hexagonal Laves phase TaCr₂ by LDA => surface energy of the lowest termination of the easiest face 3.32 J/m²
orthorhombic Ge1 Sr4 Zn3 (space group Pmm2), (001) slab by r²SCAN (remark: on the second side of (001), next to Sr and Zn, at a higher saddle than the lowest, with the bond at 1.37 Å) => transition-state energy for splitting N2 in r2SCAN 0.454 eV